Computed values

A Zn atom (with a share of the trapped electrons; neighbours O at 1.92, 1.94 and 2.02 Å; nearest metal In at 2.64 Å; 1.94 Å from the defect) at an O vacancy holding one H (charge -1; as H on metal; the missing O was bonded to 1 In, 1 Ga and 1 Zn; nearest metals In at 1.5 Å, Ga at 1.7 Å, Zn at 1.9 Å, Zn at 3.4 Å and Zn at 3.4 Å) in low-density non-crystalline InGaZnO$_4$ (mass density 5.24 g/cm³) was studied in HSE06 ΔSCF on r²SCAN geometries (remark: not checked against measurements; a learned potential made the glass; metals trap two of the electrons, and in HSE06 such forms are almost never as stable as charge +1; without the cell's charged background, about 0.2 eV higher per unit of positive charge), where its Zn 2p BE shift vs. mean Zn BE of the defect-free film equals -0.27 eV. Within HSE06 ΔSCF on r²SCAN geometries, a Zn atom (with a share of the trapped electrons; neighbours O at 1.87, 1.91 and 2.28 Å; nearest metal Ga at 2.51 Å; 1.9 Å from the defect) at an O vacancy holding one H (charge -1; as H on metal; the missing O was bonded to 2 Ga and 2 Zn; nearest metals Ga at 1.5 Å, Ga at 1.6 Å, Zn at 1.9 Å, Zn at 2.4 Å and Zn at 2.9 Å) in Ga-Zn-O in the amorphous phase (Ga:Zn at. ratio 1:1) (remark: not checked against measurements; a learned potential made the glass; metals trap two of the electrons, and in HSE06 such forms are almost never as stable as charge +1; without the cell's charged background, about 0.2 eV higher per unit of positive charge) is found to have a Zn 2p BE shift vs. mean Zn BE of the defect-free film of -0.23 eV. A Zn atom (neighbours O at 1.90, 1.92, 1.99 and 2.13 Å; nearest metal Zn at 2.83 Å; 2.36 Å from the defect) at interstitial H (charge +1; as a hydroxyl; nearest metals Zn at 2.3 Å, Zn at 2.4 Å, Zn at 2.4 Å, Zn at 2.6 Å and Zn at 2.7 Å) in amorphous In-Ga-Zn-O (In:Ga:Zn = 1:1:4) was studied in r²SCAN ΔSCF (remark: not checked against measurements; a learned potential made the glass; includes a lasting rearrangement of the glass; without the cell's charged background, about 0.2 eV higher per unit of positive charge), where its Zn 2p BE shift vs. mean Zn BE of the defect-free film equals -0.17 eV. Within LAK ΔSCF on r²SCAN geometries, the metal atom (of those within 4 Å) whose 1s level changes most at an O vacancy (charge +2) in amorphous In-Ga-Zn-O (In:Ga:Zn = 2:1:2) (remark: not checked against measurements; a learned potential made the glass; without the cell's charged background, about 0.2 eV higher per unit of positive charge; some sites include a lasting rearrangement of the glass) is found to have a min. ΔBE(Zn 2p) (5 Zn sites, vs. mean Zn BE of the defect-free film) of -1.02 eV and a highest Zn 2p core-level shift among 5 Zn sites, relative to the mean Zn 2p binding energy of the defect-free film of 0.50 eV. A Zn atom (with a share of the trapped electrons; neighbours O at 1.98, 2.04 and 2.05 Å; nearest metal Ga at 2.38 Å; 3.55 Å from the defect) at interstitial H (charge -1; as a hydroxyl; nearest metals Zn at 2.4 Å, Ga at 2.5 Å, Zn at 2.5 Å, Zn at 2.5 Å and Ga at 3.0 Å) in Ga-Zn-O in the amorphous phase (Ga:Zn at. ratio 1:2) was studied in LAK ΔSCF on r²SCAN geometries (remark: not checked against measurements; a learned potential made the glass; metals trap two of the electrons, and in HSE06 such forms are almost never as stable as charge +1; without the cell's charged background, about 0.2 eV higher per unit of positive charge), where its Zn 2p BE shift vs. mean Zn BE of the defect-free film equals -0.48 eV. A Zn atom (neighbours O at 1.92, 1.97 and 1.99 Å; H at 1.79 Å; nearest metal Zn at 2.88 Å; 1.79 Å from the defect) at an O vacancy holding one H (charge +1; as H on metal; the missing O was bonded to 1 In and 2 Zn; nearest metals Zn at 1.9 Å, In at 2.1 Å, Zn at 2.4 Å, Zn at 3.0 Å and Zn at 3.0 Å) in amorphous In-Ga-Zn oxide (In:Ga:Zn = 1:3:6) was studied in r²SCAN ΔSCF (remark: not checked against measurements; a learned potential made the glass; without the cell's charged background, about 0.2 eV higher per unit of positive charge), where its Zn 2p BE shift vs. mean Zn BE of the defect-free film equals 0.50 eV. Within HSE06 ΔSCF on r²SCAN geometries, a Zn atom (neighbours O at 1.93, 1.96, 1.99 and 2.05 Å; nearest metal Ga at 2.98 Å) in amorphous In-Ga-Zn-O (In:Ga:Zn = 2:3:1) (defect-free, quenched sample 2) (remark: not checked against measurements; a learned potential made the glass) is found to have a Zn 2p BE shift vs. mean Zn BE of the defect-free film of 0.16 eV. Within HSE06 ΔSCF on r²SCAN geometries, a Zn atom (neighbours O at 1.93, 1.93, 1.97 and 2.00 Å; nearest metal Zn at 2.82 Å; 3.79 Å from the defect) at interstitial H (charge +1; as a hydroxyl; nearest metals Zn at 2.3 Å, Zn at 2.4 Å, Ga at 2.5 Å, In at 2.9 Å and In at 2.9 Å) in amorphous In-Ga-Zn oxide (In:Ga:Zn = 2:1:3) (remark: not checked against measurements; a learned potential made the glass; without the cell's charged background, about 0.2 eV higher per unit of positive charge) is found to have a Zn 2p BE shift vs. mean Zn BE of the defect-free film of -0.03 eV. A Zn atom (neighbours O at 1.91, 1.96, 2.02 and 2.08 Å; nearest metal In at 3.06 Å; 2.66 Å from the defect) at interstitial H (charge +1; as a hydroxyl; nearest metals In at 2.5 Å, In at 2.7 Å, Zn at 2.7 Å, In at 2.9 Å and In at 3.1 Å) in amorphous In-Ga-Zn-O (In:Ga:Zn = 10:1:1) was studied in r²SCAN ΔSCF (remark: not checked against measurements; a learned potential made the glass; without the cell's charged background, about 0.2 eV higher per unit of positive charge), where its Zn 2p BE shift vs. mean Zn BE of the defect-free film equals 0.50 eV. Within r²SCAN ΔSCF, a Zn atom (neighbours O at 1.93, 1.94 and 2.02 Å; H at 1.56 Å; nearest metal Zn at 2.75 Å; 1.56 Å from the defect) at an O vacancy holding one H (charge -1; as H on metal; the missing O was bonded to 3 In and 1 Zn; nearest metals In at 1.8 Å, In at 2.0 Å, Zn at 2.1 Å, In at 3.2 Å and In at 3.4 Å) in In-Zn-O in the amorphous phase (In:Zn at. ratio 2:1) (remark: not checked against measurements; a learned potential made the glass; it may ionize in a larger cell; metals trap two of the electrons, and in HSE06 such forms are almost never as stable as charge +1; includes a lasting rearrangement of the glass; without the cell's charged background, about 0.2 eV higher per unit of positive charge) is found to have a Zn 2p BE shift vs. mean Zn BE of the defect-free film of 0.31 eV. Within HSE06 ΔSCF on r²SCAN geometries, a Zn atom (neighbours O at 1.92, 1.96, 1.99 and 2.20 Å; H at 1.69 Å; nearest metal Zn at 2.73 Å; 1.69 Å from the defect) at interstitial H (charge -1; as H on metal; nearest metals Zn at 1.7 Å, In at 1.9 Å, In at 2.6 Å, Zn at 2.7 Å and In at 3.0 Å) in amorphous In-Ga-Zn oxide (In:Ga:Zn = 2:1:1) (remark: not checked against measurements; a learned potential made the glass; usually not the lowest form at this charge; without the cell's charged background, about 0.2 eV higher per unit of positive charge) is found to have a Zn 2p BE shift vs. mean Zn BE of the defect-free film of -0.22 eV. A Zn atom (neighbours O at 1.94, 1.98 and 2.04 Å; H at 1.72 Å; nearest metal Zn at 2.60 Å; 1.72 Å from the defect) at interstitial H (charge -1; as H on metal; nearest metals Zn at 1.7 Å, Zn at 1.8 Å, Zn at 2.5 Å, Zn at 2.6 Å and Zn at 3.0 Å) in amorphous In-Zn oxide (In:Zn = 1:3) was studied in r²SCAN ΔSCF (remark: not checked against measurements; a learned potential made the glass; usually not the lowest form at this charge; includes a lasting rearrangement of the glass; without the cell's charged background, about 0.2 eV higher per unit of positive charge), where its Zn 2p BE shift vs. mean Zn BE of the defect-free film equals 0.29 eV. A Zn atom (bonded to 3 O at 1.86 to 1.94 Å; 3.4 Å from the defect's centre; 1.8 Å into the amorphous InGaZn4O7 from the interface) at an O vacancy with 2 N in place of 2 O beside it (charge +2; 1.2 Å into the amorphous Al2O3 from the interface) in a stack of amorphous Al2O3 on amorphous InGaZn4O7 was studied in r²SCAN ΔSCF on HSE06 geometries (remark: atoms' shifts narrowly missed their lab check; one small model of the interface; includes a wider rearrangement of the stack), where its E$_B$(Zn 2p, with defect) − E$_B$(Zn 2p, same atom without defect) equals 0.51 eV. Within r²SCAN ΔSCF, a Zn atom (neighbours O at 1.98, 1.99 and 2.13 Å; H at 1.63 Å; nearest metal Ga at 2.97 Å; 1.63 Å from the defect) at interstitial H (charge -1; as H on metal; nearest metals Zn at 1.6 Å, Ga at 1.8 Å, Zn at 2.8 Å, Zn at 2.9 Å and Ga at 2.9 Å) in amorphous In-Ga-Zn-O (In:Ga:Zn = 1:3:2) (remark: not checked against measurements; a learned potential made the glass; usually not the lowest form at this charge; without the cell's charged background, about 0.2 eV higher per unit of positive charge) is found to have a Zn 2p BE shift vs. mean Zn BE of the defect-free film of 0.00 eV. A Zn atom (neighbours O at 1.91, 1.96 and 2.00 Å; H at 1.70 Å; nearest metal Zn at 2.84 Å; 1.7 Å from the defect) at an O vacancy holding two H (charge +2; as one H on metal and a hydroxyl; the missing O was bonded to 1 In and 3 Zn; nearest metals Zn at 1.9 Å, Zn at 2.2 Å, In at 2.3 Å, Zn at 2.8 Å and Zn at 3.1 Å) in In-Zn-O in the amorphous phase (In:Zn at. ratio 1:5) was studied in HSE06 ΔSCF on r²SCAN geometries (remark: not checked against measurements; a learned potential made the glass; without the cell's charged background, about 0.2 eV higher per unit of positive charge), where its Zn 2p BE shift vs. mean Zn BE of the defect-free film equals 0.39 eV. Within LAK ΔSCF on r²SCAN geometries, a Zn atom (neighbours O at 1.99, 2.02, 2.03, 2.16 and 2.16 Å; nearest metal Ga at 3.02 Å) in amorphous Ga-Zn oxide (Ga:Zn = 2:1) (defect-free, quenched sample 1) (remark: not checked against measurements; a learned potential made the glass) is found to have a Zn 2p BE shift vs. mean Zn BE of the defect-free film of -0.04 eV. Within r²SCAN ΔSCF, a Zn atom (neighbours O at 1.87, 1.87 and 2.04 Å; nearest metal Ga at 3.18 Å; 2.24 Å from the defect) at an O vacancy (charge +2; the missing O was bonded to 1 Ga and 3 Zn; nearest metals Zn at 2.2 Å, Zn at 2.4 Å, Ga at 2.7 Å, Zn at 2.9 Å and In at 3.5 Å) in amorphous In-Ga-Zn-O (In:Ga:Zn = 1:2:1) (remark: not checked against measurements; a learned potential made the glass; without the cell's charged background, about 0.2 eV higher per unit of positive charge) is found to have a Zn 2p BE shift vs. mean Zn BE of the defect-free film of 0.91 eV. A Zn atom (neighbours O at 1.95, 2.01, 2.07 and 2.13 Å; nearest metal Zn at 3.26 Å) in In-Zn-O in the amorphous phase (In:Zn at. ratio 5:1) (defect-free, quenched sample 1) was studied in r²SCAN ΔSCF (remark: not checked against measurements; a learned potential made the glass), where its Zn 2p BE shift vs. mean Zn BE of the defect-free film equals 0.20 eV. Within LAK ΔSCF on r²SCAN geometries, a Zn atom (neighbours O at 1.88, 1.93 and 2.00 Å; nearest metal In at 3.00 Å; 2.36 Å from the defect) at an O vacancy (charge +2; the missing O was bonded to 2 In and 2 Zn; nearest metals In at 2.2 Å, In at 2.3 Å, Zn at 2.4 Å, Zn at 2.8 Å and Zn at 3.0 Å) in amorphous In-Ga-Zn-O (In:Ga:Zn = 3:1:1) (remark: not checked against measurements; a learned potential made the glass; without the cell's charged background, about 0.2 eV higher per unit of positive charge) is found to have a Zn 2p BE shift vs. mean Zn BE of the defect-free film of 0.57 eV. A Zn atom (neighbours O at 1.95, 1.99, 2.03 and 2.05 Å; nearest metal In at 3.02 Å; 2.24 Å from the defect) at interstitial H (charge +1; as a hydroxyl; nearest metals Zn at 2.2 Å, Zn at 2.5 Å, In at 2.6 Å, In at 2.7 Å and Ga at 2.9 Å) in amorphous In-Ga-Zn-O (In:Ga:Zn = 5:1:6) was studied in LAK ΔSCF on r²SCAN geometries (remark: not checked against measurements; a learned potential made the glass; without the cell's charged background, about 0.2 eV higher per unit of positive charge), where its Zn 2p BE shift vs. mean Zn BE of the defect-free film equals 0.40 eV. Within r²SCAN ΔSCF on HSE06 geometries, a Zn atom (bonded to 4 O at 1.86 to 2.17 Å; 4.3 Å from the defect's centre; 1.3 Å into the amorphous InGaZnO4 from the interface) at an O vacancy with added H (charge +3; 1.2 Å into the amorphous InGaZnO4 from the interface) in a stack of bilayer of a-SiO$_2$ on top of a-InGaZnO$_4$ (remark: atoms' shifts narrowly missed their lab check; one small model of the interface; includes a wider rearrangement of the stack; atoms move off their sites; the passivant doesn't stay bonded at the defect) is found to have an E$_B$(Zn 2p, with defect) − E$_B$(Zn 2p, same atom without defect) of 1.12 eV. Within r²SCAN ΔSCF on HSE06 geometries, a Zn atom (bonded to 4 O at 1.88 to 2.02 Å; 5.1 Å into the amorphous InGa3Zn2O8 from the interface) in a stack of bilayer of a-Al$_2$O$_3$ on top of a-InGa$_3$Zn$_2$O$_8$ (remark: atoms' shifts narrowly missed their lab check; one small model of the interface) is found to have a zinc 2p binding energy minus its average over the interior of the amorphous InGa$_3$Zn$_2$O$_8$ layer of 0.03 eV. Within HSE06 ΔSCF on r²SCAN geometries, a Zn atom (neighbours O at 1.82, 1.89 and 1.95 Å; nearest metal Zn at 2.68 Å; 3.0 Å from the defect) at an O vacancy (charge +2; the missing O was bonded to 2 In and 2 Zn; nearest metals Zn at 2.0 Å, In at 2.4 Å, In at 2.4 Å, Zn at 3.0 Å and Ga at 3.4 Å) in amorphous In-Ga-Zn-O (In:Ga:Zn = 1:1:2) (remark: not checked against measurements; a learned potential made the glass; includes a lasting rearrangement of the glass; without the cell's charged background, about 0.2 eV higher per unit of positive charge) is found to have a Zn 2p BE shift vs. mean Zn BE of the defect-free film of 0.66 eV.